DFT results

Mn2Ca2N3 [C2/m, no. 12] / DFT-r2SCAN / largest spin magnetic moment in an atom-centered sphere: 2.84 Bohr magnetons
ordered MgTa0.5Nb1.5N3 [C2/m, no. 12] / DFT-r2SCAN / product of resistivity and electron mean free path along the least favourable axis: 94.7 ×10⁻¹⁶ Ω m²
Ga2Fr2Sb2O7 [P-3m1, no. 164] / DFT-r2SCAN / mean atomic volume: 21.3 Å3/atom
ScZrSeS [R3m] / DFT-r2SCAN / optical reflectivity R at 450 nm: 40 % / optical reflectivity R at 550 nm: 60 % / optical reflectivity R at 633 nm: 56 % / optical reflectivity R at 650 nm: 56 %
Ru6VNb5 [Immm, no. 71] / DFT-r2SCAN / second-order elastic constant C11: 359 GPa / second-order elastic constant C12: 176 GPa / second-order elastic constant C13: 207 GPa / second-order elastic constant C22: 386 GPa / second-order elastic constant C23: 204 GPa / second-order elastic constant C33: 332 GPa
ordered Ba0.5Sr0.5Pd2Si [P-6m2, no. 187] / DFT-r2SCAN / magnitude of the Sr quadrupole coupling constant: 53.9 MHz / highest NQR transition frequency for Sr: 8.99 MHz / Si-site Vzz: 3.31 ×10²¹ V/m² / quadrupole asymmetry parameter for silicon: 0.00
InCd2AgS4 [Cm, no. 8] / GW (G₀W₀@r²SCAN) / quasi-particle pole strength at the valence band top: 0.75 / Z_CBM: 0.80
W2CrAl [Immm] / DFT-r2SCAN (remark: metallic, and in good metals electrons carry most of the heat) / K/G: 1.65 / longitudinal wave velocity: 5.57 km s⁻¹ / shear wave velocity: 3.23 km s⁻¹ / average sound speed v_avg: 3.58 km s⁻¹ / θD: 435 K / minimal lattice thermal conductivity (k_min): 1.1 W m-1 K-1
TiSrSi2O7 [C2, no. 5] / DFT-r2SCAN / second-order elastic constant C46: 16.7 GPa
SrCaRh2Zn [Imm2] / DFT-r2SCAN / second-order elastic constant C44: 21.7 GPa / second-order elastic constant C55: 26.7 GPa / second-order elastic constant C66: 41.2 GPa
Ag3P11 [Cm, no. 8] / DFT-r2SCAN / second-order elastic constant C44: 38.0 GPa / second-order elastic constant C55: 32.2 GPa / second-order elastic constant C66: 33.3 GPa / second-order elastic constant C15: 4.1 GPa / second-order elastic constant C25: -0.6 GPa / second-order elastic constant C35: 0.0 GPa
Ba2SrB2O6 [C2/m, no. 12] / DFT-r2SCAN / magnitude of the Sr quadrupole coupling constant: 47.3 MHz / highest NQR transition frequency for Sr: 7.76 MHz / B-site Vzz: 2.66 ×10²¹ V/m² / quadrupole asymmetry parameter for boron: 0.08 / magnitude of the B quadrupole coupling constant: 2.61 MHz / highest NQR transition frequency for B: 1.31 MHz